| Formula | Symmetry | System | Functional | Result |
|---|---|---|---|---|
| Ti2PtNiCu2Al2 | P-4m2, tetragonal | Mn(Ti) defect, 1/8 substitution | PBEsol | lattice constant a 4.189 Å; lattice constant c 6.095 Å; mean distance from the doped site to its 14 nearest neighbours 2.757 Å; change in volume per atom -0.524 % |
| tetragonal strontium hafnate | - | Br(O) defect (6-fold site), 1/18 substitution | r²SCAN | lattice constant a 5.752 Å; lattice constant c 8.666 Å; mean distance from the doped site to its 2 nearest neighbours 2.559 Å; change in volume per atom 4.820 % |
| WTiO4 | I-4m2 | F substituting for O (next to 2 Ti and 1 W), 5% F | r²SCAN | lattice constant a 3.908 Å; lattice constant c 8.843 Å; mean distance from the doped site to its 3 nearest neighbours 2.144 Å; change in volume per atom 2.929 % |
| magnesium silver tin selenide (MgAg2SnSe4) | I-4, tetragonal | Hg(Ag) defect (site 2 of 2), 1/8 substitution | r²SCAN | lattice constant a 6.145 Å; lattice constant c 11.78 Å; mean distance from the doped site to its 4 nearest neighbours 2.710 Å; change in volume per atom 1.403 % |